Q: What does LDA give for Mo6PtAl in Pm-3?
A: The electronic density of states near the Fermi level (within about 0.2 eV) is 0.653 states/eV per atom.

Q: What does SCAN+rVV10 give for Sc4AsSbPBi in P2/m?
A: The volume is 22.6 Å³ per atom.

Q: What does HSE give for Ca<sub>2</sub>In<sub>3</sub>GaTe<sub>8</sub> (calcium indium gallium telluride) in Pm, no. 6 ((010) biaxial strain, ε = +3.6%)?
A: The longest Ca–neighbour distance in the first coordination sphere is 3.833 Å and the strain perpendicular to the (010) plane is -1.629 %.

Q: What does HSE12 give for RbSnH (rubidium tin hydride) in P2<sub>1</sub>/m, no. 11 (lattice fixed to that of KSnH)?
A: The calculated E<sub>gap</sub> is 1.22 eV.